intermetallic BaAu2Ga2 [No. 129] was studied in OFR2, where its density of states within about 0.4 eV of the Fermi level equals 0.541 states/eV per atom.
CoNi3Se2S2 [No. 35] (1/1 SL) was studied in rVV10, where its density of states within about 0.4 eV of the Fermi level equals 0.882 states/eV per atom, its spin polarisation near the Fermi level equals 10.17 %, its largest spin moment on one atom equals 1.085 μB, its magnetocrystalline anisotropy (positive for an easy axis) equals 0.003 meV/atom, its magnetocrystalline anisotropy per volume (positive for an easy axis) equals 0.026 MJ/m³ and its orbital moment of the most magnetic element equals 0.046 μB.
Within DFT (PBEsol), zirconium iridium silicide (ZrIr2Si) [No. 63] is found to have a density of states within about 0.4 eV of the Fermi level of 0.564 states/eV per atom.
Within DFT (PBEsol), scandium telluride (ScTe) [No. 194] is found to have a density of states within about 0.4 eV of the Fermi level of 0.623 states/eV per atom.
Within WC, intermetallic BaNi3 [No. 166] is found to have a density of states within about 0.4 eV of the Fermi level of 1.160 states/eV per atom.
intermetallic Hf4WRu [No. 123] was studied in AM05, where its density of states within about 0.4 eV of the Fermi level equals 1.253 states/eV per atom.
Within DFT (PBEsol), Ca2Rh2SiGeN2 [No. 99] (1/1 SL) is found to have a density of states within about 0.4 eV of the Fermi level of 0.212 states/eV per atom.
ordered Zr1.5Ti1.5Sn [No. 187] (1/1 SL) was studied in r2SCAN meta-GGA, where its density of states within about 0.4 eV of the Fermi level equals 1.031 states/eV per atom.
V4C2SnGe [No. 187] (1/1 SL) was studied in optB88-vdW, where its density of states within about 0.4 eV of the Fermi level equals 0.743 states/eV per atom.
intermetallic Ta2NbMo3 [No. 166] was studied in HSE06 hybrid DFT, where its density of states within about 0.4 eV of the Fermi level equals 0.505 states/eV per atom.
Within HSE06 hybrid DFT, intermetallic MgZrCo2Ni2 [No. 44] (1/1 SL) (remark: doubtful: the cells may be in different spin or electronic states, so their differences needn't come from the stated change) is found to have a density of states within about 0.4 eV of the Fermi level of 0.331 states/eV per atom, a spin polarisation near the Fermi level of 17.91 % and a largest spin moment on one atom of 1.936 μB.
Within AM05, tetragonal VIr is found to have a density of states within about 0.4 eV of the Fermi level of 1.084 states/eV per atom.
VWIr4 [P2/m] (1 + 1 superlattice) was studied in HSE06 hybrid DFT, where its density of states within about 0.4 eV of the Fermi level equals 0.691 states/eV per atom.
Within HISS+SOC, Ti6SnGeN2 [No. 38] (1/1 SL) is found to have a density of states within about 0.4 eV of the Fermi level of 0.418 states/eV per atom.
intermetallic Ba2Ir3Pt [No. 166] was studied in LDA (VWN), where its density of states within about 0.4 eV of the Fermi level equals 0.844 states/eV per atom.
Within r2SCAN+rVV10, CrB-type VB is found to have a density of states within about 0.4 eV of the Fermi level of 0.302 states/eV per atom.
Within TM, intermetallic Ta4ReWCr2 [No. 25] is found to have a density of states within about 0.4 eV of the Fermi level of 0.765 states/eV per atom.
epsilon-TaN [No. 189] was studied in DFT (PBEsol), where its density of states within about 0.4 eV of the Fermi level equals 0.117 states/eV per atom.
intermetallic NbMoIr2Co4 [No. 5] (2/2 SL) was studied in r2SCAN meta-GGA, where its density of states within about 0.4 eV of the Fermi level equals 0.651 states/eV per atom, its spin polarisation near the Fermi level equals -26.96 % and its largest spin moment on one atom equals 1.213 μB.
orthorhombic SrCuO2 was studied in AM05+U, where its density of states within about 0.4 eV of the Fermi level equals 0.178 states/eV per atom.
Within r2SCAN meta-GGA, intermetallic NiHgGa [No. 131] (remark: doubtful: the average over energy may be far from the value at the Fermi level itself, and can even change the other way) is found to have a density of states within about 0.4 eV of the Fermi level of 0.419 states/eV per atom.
Within OFR2, Au3GaTe2Se2 [No. 42] (1/1 SL) is found to have a density of states within about 0.4 eV of the Fermi level of 0.478 states/eV per atom.
Within r2SCAN+rVV10, TaMnO2F4 [No. 123] (1/1 SL) is found to have a density of states within about 0.4 eV of the Fermi level of 0.116 states/eV per atom, a spin polarisation near the Fermi level of 52.44 % and a largest spin moment on one atom of 3.656 μB.
intermetallic TaFe2Ni2Zn [No. 44] (1/1 SL) was studied in DFT-LDA, where its density of states within about 0.4 eV of the Fermi level equals 1.082 states/eV per atom, its largest spin moment on one atom equals 0.000 μB and its spin polarisation near the Fermi level equals -22.89 %.